Computed values

Task: estimate the r²SCAN result for Co5Ni3 (space group Im-3m).
Answer: atomic volume 10.9 A^3/atom

Q: What does the RPA on a reaction (on r²SCAN's orbitals) give for RhPdZn2 (space group Fm-3m) (reaction: release_Zn)?
A: The RPA reaction energy for release of solid Zn is 1.02 eV per Zn atom.

Q: What does r²SCAN give for trigonal DyK₃F₆ (space group No. 164)?
A: The modulus of rigidity is 25 GPa and the Young's modulus is 63 GPa.

Task: estimate the r²SCAN result for rhombohedral Cr₃KCs₂H₁₂ (space group No. 166).
Answer: magnetization M 0.00 μB per atom

Q: What does r²SCAN, under hydrostatic pressure give for trigonal ordered Hf₀.₅Zr₁.₅C (space group No. 164)?
A: The bulk modulus from hydrostatic compression is 124 GPa.

Q: What does r²SCAN give for monoclinic Ta₂ZrC₂ (space group No. 8)?
A: The formation energy is -0.71 eV/atom.

Q: What does r²SCAN give for monoclinic Ag₅GeVO₇ (space group No. 4)?
A: The magnetization M is 0.00 μB per atom.

Task: estimate the r²SCAN+rVV10 result for triclinic MoSnAu₂S₆ (space group No. 1).
Answer: atomic volume 22.1 A^3/atom

Task: estimate the r²SCAN result for Ni2Pd3Cu2Au (space group P-4m2).
Answer: atomic volume 13.4 A^3/atom

Task: estimate the the RPA on the volume (on r²SCAN's orbitals) result for rhombohedral AlPtO₂ (space group No. 166).
Answer: RPA atomic volume 10.46 A^3/atom

Q: What does r²SCAN+rVV10 give for triclinic Au₅SbS₄ (space group No. 2)?
A: The theoretical E_gap is 1.28 eV.

Task: estimate the r²SCAN+rVV10 result for monoclinic Zr₃Se₅ (space group No. 9).
Answer: magnetization M 0.00 μB per atom

Task: estimate the r²SCAN result for monoclinic Ag₆VBa (space group No. 6).
Answer: formation energy -0.06 eV/atom

Task: estimate the HSE06+D3 result for triclinic C₂₈H₂O₁₀N₂₈S₄ (space group No. 2).
Answer: formation energy 0.15 eV/atom

Task: estimate the r²SCAN result for the orthorhombic WThN₃(101) surface (space group No. 62).
Answer: work function Φ 2.20 eV

Task: estimate the the learned potential PET-MAD, at its own relaxed structure and not DFT's result for PtZrO4 (space group P2/c).
Answer: MLIP-relaxed volume 11.76 A^3/atom, formation energy from a machine learning potential at its own optimized geometries -2.072 eV/atom and formation energy with respect to competing phases, with relaxations and energies from the same ML interatomic potential 109 meV atom⁻¹